{"formula": "atomic N adsorbed on Ir(111) precovered with 7.8 NH per nm²", "case": "1.03 nm² cell", "xc": "r²SCAN+rVV10//rev-vdW-DF2", "remark": "the same calculation in rev-vdW-DF2 missed its lab check on clean surfaces", "E_f (vs. NH3(g), H2(g)) [eV]": 1.48, "coverage-induced change in adsorption energy from the clean surface (positive if weaker) [eV]": 0.96}